crystal & symmetry & case & method & remark & result \\
\hline
VIrGa & P-62m & - & GGA-PBEsol & - & bulk elastic modulus 234 GPa \\
Bi4Se4I3Cl & Cm & - & r2SCAN+D3(BJ) & - & formation energy from the elements -0.6 eV per atom \\
Sn2ZrSe6 & R-3 & (0001) biaxial strain, ε∥ = -3.6%, ε⊥ = 0 & rVV10 & - & lowest optical phonon frequency at Γ (imaginary shown as negative) -36.26 cm^-1 \\
cubic magnesium fluorozirconate & - & - & PET-MAD-S 1.6 (machine-learned potential) & - & formation energy from the elements -4.0 eV per atom \\
CaZrIr & P4/nmm & - & r²SCAN & - & N(E) within ~0.2 eV of EF 1.074 states/eV per atom; free-carrier plasma energy averaged over all directions 3.347 eV; free-carrier plasma energy in the ab plane 3.863 eV; Drude plasma energy ħω_p along the c axis 1.936 eV; ρ × λ (directional average) 14.07 10⁻¹⁶ Ω m²; ρλ perpendicular to the c-axis 10.59 10⁻¹⁶ Ω m² \\
cesium dibromoiodate(I) & P63/mmc & - & DD-RSH-CAM & - & calculated energy band gap 5.2 eV \\
TiHfW2N4 & Pmm2 & - & MACE-MPA-0 (machine-learned potential) & - & bulk elastic modulus 325 GPa \\
PbAg2S2 & P-3m1 & - & GGA-PBEsol & - & formation energy from the elements -0.2 eV per atom \\
CaVZnF6 & P312 & - & HSE & - & lowest optical phonon frequency at Γ (imaginary shown as negative) 124.3 cm^-1 \\
Ca6InGaO2 & Fm-3m & - & optB88-vdW & - & V/N 22 Å³ per atom \\
MgGa2SiN4 & I-42m & - & HSE & - & calculated energy band gap 4.2 eV \\
Ba2O2Te & C2/m & - & r²SCAN & - & crystallographic density Dx 5.500 g/cm³; average nearest-neighbor distance 2.347 Å; cell parameter a 8.150 Å; lattice parameter b 4.284 Å; c-axis length 8.176 Å; conventional-cell β 113.3 degrees \\
ZrNbWPd & Immm & -2% uniaxial strain along [010] & r²SCAN & - & longest Pd bond length in the first coordination shell 3.443 Å; mean lateral strain ε_lat 0.690 % \\
PtSi4C4Sn & P3m1 & - & PET-OMat-S (machine-learned potential) & - & lowest optical phonon frequency at Γ (imaginary shown as negative) 50.97 cm^-1 \\
TiPt2Ga & P63/mmc & - & r2SCAN+SOC & - & formation energy from the elements -0.9 eV per atom \\
BaHgAsH & P4/nmm & - & PET-MAD-S 1.6 (machine-learned potential) & without LO-TO splitting & top zone-centre optical mode 741 cm^-1 \\
HfZr3C2N2 & Cmmm & - & BEEF-vdW & - & V/N 13 Å³ per atom \\
NaMgBiO4 & I-4 & at 20 GPa & r2SCAN+D3(BJ)-ATM+SOC & - & V/N 11 Å³ per atom \\
BaCa2F6 & Immm & - & r2SCAN+rVV10 & doubtful & directional harmonic mean hole mass ⟨1/mh*⟩⁻¹ 3.296 m_0 \\
In2CrN3 & C2/m & - & r²SCAN & - & magnetic moment 0.0 μB/atom \\
Zn2Al2S2Se3 & P-3m1 & - & rVV10 & - & formation energy from the elements -0.8 eV per atom \\
CoBiSe & Pmn21 & - & LDA & without LO-TO splitting & top zone-centre optical mode 264 cm^-1 \\
TiPd7 & I4/mmm & - & HSE & - & calculated energy band gap 0.0 eV \\
CsLiTeCl6 & P312 & - & GGA-PBEsol & - & formation energy from the elements -1.3 eV per atom \\